First-principles data

Q: What does rev-vdW-DF2 give for SiFI3 adsorbed on the Si-terminated TaSi2(10-12) surface?
A: The F-Si bond length within the adsorbate is 1.60 Å and the longest Si-I bond length within the adsorbate is 2.46 Å.

Task: estimate the rev-vdW-DF2 result for SiClF3 on the Si-terminated PtSi(011) surface (axes b < a < c).
Answer: F-Si bond length within the adsorbate 1.58 Å and Si-Cl bond length within the adsorbate 2.01 Å

Q: What does rev-vdW-DF2 give for SiF4 on MnP-type RhSi(011), Si-terminated, in the b < a < c axis setting?
A: The F-Si bond length within the adsorbate is 1.57 Å.

Q: What does rev-vdW-DF2 give for SiCl3F adsorbed on the Si-terminated NbSi2(10-12) surface?
A: The F-Si bond length within the adsorbate is 1.59 Å and the Si-Cl bond length within the adsorbate is 2.03 Å.

Task: estimate the rev-vdW-DF2 result for SiF2I2 adsorbed on the Si-terminated CoSi2(111) surface.
Answer: F-Si bond length within the adsorbate 1.59 Å and longest Si-I bond length within the adsorbate 2.43 Å

Task: estimate the rev-vdW-DF2 result for SiHF3 on the Si-terminated IrSi(011) surface (axes b < a < c).
Answer: F-Si bond length within the adsorbate 1.59 Å and Si-H bond length within the adsorbate 1.47 Å

Q: What does rev-vdW-DF2 give for SiF2I2 adsorbed on Si-terminated C49-TiSi2(021) (axes a < c < b)?
A: The F-Si bond length within the adsorbate is 1.59 Å and the Si-I bond length within the adsorbate is 2.43 Å.

Q: What does rev-vdW-DF2 give for SiClF3 on the Ni/Si-terminated NiSi(010) surface (b < a < c setting)?
A: The F-Si bond length within the adsorbate is 1.58 Å and the Si-Cl bond length within the adsorbate is 2.02 Å.